{"compound": "the gas-phase ligand exchange NbI5 + AlH(CH3)2 → NbHI4 + Al(CH3)2I", "method": "ωB97M-V//ωB97X-D3(BJ)", "ratio of the Eckart tunneling-corrected to the uncorrected rate constant for the highest TS at 100 °C": 1, "ratio of the Eckart tunneling-corrected to the uncorrected rate constant for the highest TS at 200 °C": 1, "ratio of the Eckart tunneling-corrected to the uncorrected rate constant for the highest TS at 300 °C": 1, "ratio of the Eckart tunneling-corrected to the uncorrected rate constant for the highest TS at 400 °C": 1}
{"compound": "gas-phase ligand exchange via proton transfer TiCl4 + (CH3)2NNH2 → Ti(CH3N(CH3)NH)Cl3 + HCl", "method": "ωB97M-V//ωB97X-D3(BJ)", "ratio of the Eckart tunneling-corrected to the uncorrected rate constant for the highest TS at 100 °C": 1.6, "ratio of the Eckart tunneling-corrected to the uncorrected rate constant for the highest TS at 200 °C": 1.3, "ratio of the Eckart tunneling-corrected to the uncorrected rate constant for the highest TS at 300 °C": 1.2, "ratio of the Eckart tunneling-corrected to the uncorrected rate constant for the highest TS at 400 °C": 1.2}
{"compound": "formation of Mo(SiCl2F)F5 from MoF6 and SiCl2 via gas-phase insertion", "method": "ωB97M-V//ωB97X-D3(BJ)", "ratio of the Eckart tunneling-corrected to the uncorrected rate constant for the highest TS at 100 °C": 1, "ratio of the Eckart tunneling-corrected to the uncorrected rate constant for the highest TS at 200 °C": 1, "ratio of the Eckart tunneling-corrected to the uncorrected rate constant for the highest TS at 300 °C": 1, "ratio of the Eckart tunneling-corrected to the uncorrected rate constant for the highest TS at 400 °C": 1}
{"compound": "gas-phase reaction between Al(CH3)2Cl and CH3 yielding Al(CH3)2 and CH3Cl by abstraction", "method": "ωB97M-V//ωB97X-D3(BJ)", "ratio of the Eckart tunneling-corrected to the uncorrected rate constant for the highest TS at 100 °C": 1, "ratio of the Eckart tunneling-corrected to the uncorrected rate constant for the highest TS at 200 °C": 1, "ratio of the Eckart tunneling-corrected to the uncorrected rate constant for the highest TS at 300 °C": 1, "ratio of the Eckart tunneling-corrected to the uncorrected rate constant for the highest TS at 400 °C": 1}